DFT results

| Formula | Space group | Functional | Remark | Energy of mixing from P2Se and P2S in the C2/m structure [meV/atom] |
|---|---|---|---|---|
| P4 S1 Se1 | No. 2 | LDA | doubtful: it relaxed to a cell whose proportions differ from the given one's by over 8% | -1.889 |
| P8 S3 Se1 | No. 1 | r²SCAN+D4+SOC | doubtful: it includes the strain energy of another functional's geometry | 0.358 |